First-principles data

| compound | space group | functional | bulk modulus B [GPa] |
|---|---|---|---|
| As₆Ca₅Ga₂ | Pbam, #55 | r2SCAN+rVV10 | 56 |
| PdZn₂ | Cmm2, #35 | DFT (r2SCAN) | 138 |